Calculated properties

Q: What does r²SCAN give for a (110)-oriented surface of TbNiSi2 (space group Cmcm) (no spin)?
A: The surface energy is 1.6 J/m².